Computed values

When a (001)-oriented surface of rock-salt HfC (4.6 Å film) is calculated with PBEsol, the E_surf is 2.09 J m⁻². Measurements on HfC (phase not stated) find a mean surface energy of 1.825 J/m² (1773 K, multiphase equilibrium).

When the (100) surface of ZrCuSiAs (P4/nmm) (9.1 Å film) is calculated with PBEsol, the mean NN distance is 2.511 angstrom, the extent of the slab's atomic coordinates along the surface normal is 7.700 angstrom and the shortest interatomic distance is 2.368 angstrom.

When a two-dimensional crystal of SbAsI₆ (#146) (1 layer) is calculated with r2SCAN+rVV10 (remark: doubtful: it includes the strain energy of another functional's geometry), the formation enthalpy is -0.50 eV atom⁻¹.

We ran PBE+D3(BJ) on a two-dimensional crystal of MoPI (#186) (3 layers) and found that its mean NN distance is 2.551 angstrom, its distance between the outermost atomic planes is 15.91 angstrom and its average interlayer spacing is 6.208 angstrom.